Calculated properties

We ran PET-OMat-S (machine-learned potential) on SiGa (space group I-4m2) and found that its volume is 17.2 Å³ per atom.

When RhTi5 (space group C2/m) is calculated with r2SCAN, the volume is 16.2 Å³ per atom.

We ran PBEsol0 on LiH3N3C3Se3Cl (space group R3m) and found that its volume is 17.8 Å³ per atom.

When PbPtMgLi (space group F-43m) is calculated with PBEsol, the volume is 17.7 Å³ per atom.